We ran RPBE-D3//r²SCAN+rVV10 on H2O adsorbed on α-cristobalite SiO2(101) with 4.9 single silanols per nm² (coverage 0.61 per nm², intact) (remark: the same calculation in r2SCAN+rVV10 missed its lab check) and found that its adsorption energy (negative if bound) is -0.58 eV.
We ran HSE06-D3//r²SCAN+rVV10 on NEt3 adsorbed on Si(100)-(2×1), with one Cl on each dimer atom (non-dissociative adsorption, θ = 0.85 nm⁻²) (remark: not checked against measurements) and found that its adsorption energy (negative if bound) is -0.43 eV.